Simulation summary

HSE06 (partly with r2SCAN force constants) + T-matrix and Boltzmann transport gives C on N's site in wurtzite AlN (space group P63mc) (charge -1, no free-carrier scattering, 1e20 defects/cm³, 300 K, relaxation-time approximation) (remark: the same calculation in r2SCAN missed its lab check on dopants that give free carriers; the defect's scattering is probably a little low; the change in the bonds probably reaches beyond the atoms calculated) a cut-off frequency below which phonon modes account for 50% of the lattice heat conduction of 4.8 THz and a cutoff phonon mean free path for 50% accumulation of κ_lat of 320 nm.

RPBE//rev-vdW-DF2 predicts that the reaction CH2CH(CH)O* + O* → CHCH(CH)O* + OH* on Ir(211) has an E_act vs. separately adsorbed reactants of 1.68 eV.

transition-state theory on rev-vdW-DF2//r2SCAN+rVV10 predicts that the reaction Ge2H6(g) → Ge2H5* + H* (dissociative adsorption) at two bonded surface atoms (bare Si and bare Si) on H-covered Si(110) surface, apart from the reacting sites (1.25 nm² surface cell) (remark: r2SCAN+rVV10 missed its lab check on barriers) has a log10 of the rate coefficient in s⁻¹ for crossing the barrier out of the adsorbed state at 800 °C of 11.6 and a log10 of the rate coefficient in s⁻¹ for crossing the barrier out of the adsorbed state at 1000 °C of 11.8.

ωB97X-D3(BJ) predicts that gaseous WF3⁻ (triplet, anion of: tungsten trifluoride) has a Hirshfeld partial charge on tungsten of -0.08 e, a net charge on each F atom from Hirshfeld population analysis of -0.31 e, a Hirshfeld atomic spin population of tungsten of 1.80 and a Hirshfeld spin population per F atom of 0.07.

DFT-LDA predicts that a 5-layer stack of WSe2 in AbA BcB AbA BcB CbC stacking (site order: bottom to top, uppercase = anion) (remark: not checked against measurements) has an interlayer distance between the facing atomic planes of layers 1 and 2 from the bottom of 3.080 Å, an interlayer distance between the facing atomic planes of layers 2 and 3 from the bottom of 3.089 Å, an interlayer distance between the facing atomic planes of layers 3 and 4 from the bottom of 3.090 Å and an interlayer distance between the facing atomic planes of layers 4 and 5 from the bottom of 3.064 Å.

HSE06-D3(BJ)//r2SCAN+rVV10 gives the reaction O-H* + Mo(NMe2)4 → O-Mo(NMe2)3* + HNMe2 (Mo(NMe2)4 = tetrakis(dimethylamido)molybdenum) on amorphous SiO2 with 4.1 OH per nm² (1.45 nm² cell) (remark: not checked against measurements; a structure isn't fully relaxed; one patch of a glass that a learned potential made; the slab has a lower form) a reaction energy from the separated reactants to the adsorbed products of -1.68 eV and an energy of desorption of the volatile product of 0.39 eV.

DD-PBE0 on HSE06 geometries predicts that Cᵢ in m-hafnium dioxide (charge +3, spin 1/2, about C1 symmetry, nucleus: O with 1 C at 1.36 Å and 3 Hf at 2.19 to 2.33 Å, 1.36 Å from the atom with the most spin) (remark: this charge is never the stable one) has a ¹⁷O isotropic hyperfine coupling constant of -34.8 MHz, an axial component of the ¹⁷O hyperfine tensor, (A∥ − A_iso)/2 of -18.4 MHz, a ¹⁷O C_Q of -7.58 MHz and a site spin magnetisation (Voronoi-cell integration) of 0.099 electrons.

binary-encounter-Bethe (BEB) theory on Hartree-Fock orbitals with an ωB97M-V threshold predicts that gaseous WF5(OiPr) (name: pentafluoro(isopropoxo)tungsten) (remark: not checked against measurements; Hartree-Fock's electronic state may differ from DFT's) has an electron-impact ionization rate constant (Maxwellian EEDF, T_e = 2 eV) of 7.3e-17 m³/s, an electron-impact ionization rate constant (Maxwellian EEDF, T_e = 3 eV) of 9.3e-16 m³/s, an electron-impact ionization rate constant (Maxwellian EEDF, T_e = 5 eV) of 9.3e-15 m³/s and an electron-impact ionization rate constant (Maxwellian EEDF, T_e = 10 eV) of 7e-14 m³/s.

rev-vdW-DF2//r2SCAN+rVV10 predicts that the reaction WF5* → WF4* + F* (further dissociation; following WF6 → WF5* + F*; the grafted W is bonded to three Ru of the surface) on clean ruthenium (0001) surface (1.01 nm² surface cell) (remark: not checked against measurements) has an activation energy barrier (E_a) of 0.14 eV, an activation energy for the back reaction of 0.37 eV and an overall energy barrier (largest rise from any state to a later one) of 0.14 eV.

RPBE//rev-vdW-DF2 gives cyclo[CH(O)CH₂CH₂CHCHCH]* → cyclo[CH(O)CH₂CHCHCHCH]* + H* on Mo(110) a transition-state energy relative to the adsorbed reactant of 0.29 eV.

r²SCAN gives Co on Zn's site at the intrinsic stacking fault on (111) in ZnS (space group F-43m) (charge 0) a Bader charge of Co at the site nearest the fault plane of 0.97 e, a d_NN(Co), site closest to fault plane of 2.302 Å, a Q_Bader(Co), far from the fault of 0.96 e, a nearest-neighbor distance of Co far from the fault of 2.301 Å and a V_rel (far from the fault) of -2.1 Å^3.

HSE06 ΔSCF on r2SCAN geometries gives an O atom (neighbours Ga at 1.86 Å (which has 4 O), Zn at 2.11 Å (4 O), Zn at 2.13 Å (4 O), In at 2.19 Å (5 O); 2.4 Å from the defect) at an O vacancy holding one H (charge +1; as H on metal; the missing O was bonded to 2 In, 1 Ga and 1 Zn; nearest metals In at 2.1 Å, In at 2.3 Å, Ga at 2.3 Å, Zn at 3.0 Å and Zn at 3.4 Å) in In-Ga-Zn oxide (amorphous, 2:1:3 metal atomic ratio) (remark: not checked against measurements; a learned potential made the glass; without the cell's charged background, about 0.2 eV higher per unit of positive charge) an O 1s core-level binding energy shift relative to the O average in the defect-free film of 0.48 eV.